[r²SCAN] RbZnPuF6 in Imma: DOS effective mass m_d* of the conduction band = 19 mₑ, effective density of states at the conduction band edge at 300 K = 2.1e+21 per cm³, CB1–CB2 separation within the CBM spin channel = 0.00 eV, energy separation to the opposite-spin conduction band minimum = 1.22 eV, m*_DOS,h = 36 mₑ, valence band effective density of states N_v at 300 K = 5.5e+21 per cm³
[r2SCAN+U] InGa2MoO6 in C2/c: DOS effective mass m_d* of the conduction band = 0.33 mₑ, effective density of states at the conduction band edge at 300 K = 4.8e+18 per cm³, CB1–CB2 separation within the CBM spin channel = 2.09 eV, effective mass (holes) = 3.3 mₑ, m*_DOS,h = 3.9 mₑ, valence band effective density of states N_v at 300 K = 1.9e+20 per cm³
[r2SCAN+rVV10] CsAuPuSe3 in Cmcm: DOS effective mass m_d* of the conduction band = 7.6 mₑ, effective density of states at the conduction band edge at 300 K = 5.2e+20 per cm³, CB1–CB2 separation within the CBM spin channel = 0.00 eV, effective mass (holes) = 1.9 mₑ, m*_DOS,h = 3.0 mₑ, valence band effective density of states N_v at 300 K = 1.3e+20 per cm³
[r2SCAN+U] SrLaCoRuO6 in Pc: DOS effective mass m_d* of the conduction band = 11 mₑ, effective density of states at the conduction band edge at 300 K = 9.5e+20 per cm³, CB1–CB2 separation within the CBM spin channel = 0.00 eV, effective mass (holes) = 5.1 mₑ, m*_DOS,h = 6.9 mₑ, valence band effective density of states N_v at 300 K = 4.5e+20 per cm³
[r2SCAN+rVV10] KCd4SbP2 in R-3m: DOS effective mass m_d* of the conduction band = 0.11 mₑ, effective density of states at the conduction band edge at 300 K = 9.3e+17 per cm³, energy of the next conduction band above the lowest one = 0.35 eV, effective mass (holes) = 0.45 mₑ, m*_DOS,h = 1.1 mₑ, valence band effective density of states N_v at 300 K = 3.1e+19 per cm³
[r²SCAN] KLuP2S6 in P-1: DOS effective mass m_d* of the conduction band = 2.4 mₑ, effective density of states at the conduction band edge at 300 K = 9.1e+19 per cm³, energy of the next conduction band above the lowest one = 0.32 eV, effective mass (holes) = 2.0 mₑ, m*_DOS,h = 3.7 mₑ, valence band effective density of states N_v at 300 K = 1.8e+20 per cm³
[r2SCAN+U] RhMoO4 in I41md: DOS effective mass m_d* of the conduction band = 4.2 mₑ, effective density of states at the conduction band edge at 300 K = 2.2e+20 per cm³, CB1–CB2 separation within the CBM spin channel = 0.20 eV, effective mass (holes) = 1.3 mₑ, m*_DOS,h = 2.0 mₑ, valence band effective density of states N_v at 300 K = 7.2e+19 per cm³
[r2SCAN+U] Ac2MnInO6 in C2/m: DOS effective mass m_d* of the conduction band = 1.6 mₑ, effective density of states at the conduction band edge at 300 K = 5.1e+19 per cm³, CB1–CB2 separation within the CBM spin channel = 3.74 eV, energy separation to the opposite-spin conduction band minimum = 1.73 eV, effective mass (holes) = 1.1 mₑ, m*_DOS,h = 0.83 mₑ
[r²SCAN] CsRbTc2O8 in R-3m: DOS effective mass m_d* of the conduction band = 10 mₑ, effective density of states at the conduction band edge at 300 K = 8e+20 per cm³, energy of the next conduction band above the lowest one = 0.00 eV, effective mass (holes) = 7.6 mₑ, m*_DOS,h = 14 mₑ, valence band effective density of states N_v at 300 K = 1.3e+21 per cm³
[r²SCAN] NaCdF4 in P21/c: DOS effective mass m_d* of the conduction band = 6.8 mₑ, effective density of states at the conduction band edge at 300 K = 4.5e+20 per cm³, CB1–CB2 separation within the CBM spin channel = 0.00 eV, effective mass (holes) = 5.2 mₑ, m*_DOS,h = 8.0 mₑ, valence band effective density of states N_v at 300 K = 5.6e+20 per cm³
[r2SCAN+U] Sr3CoRuO6 in C2/c: DOS effective mass m_d* of the conduction band = 7.2 mₑ, effective density of states at the conduction band edge at 300 K = 4.8e+20 per cm³, CB1–CB2 separation within the CBM spin channel = 0.02 eV, effective mass (holes) = 14 mₑ, m*_DOS,h = 12 mₑ, valence band effective density of states N_v at 300 K = 1e+21 per cm³
[r²SCAN] TlTiHF6 in P1: DOS effective mass m_d* of the conduction band = 39 mₑ, effective density of states at the conduction band edge at 300 K = 6e+21 per cm³, energy of the next conduction band above the lowest one = 0.15 eV, effective mass (holes) = 2.2 mₑ, m*_DOS,h = 2.4 mₑ, valence band effective density of states N_v at 300 K = 9.2e+19 per cm³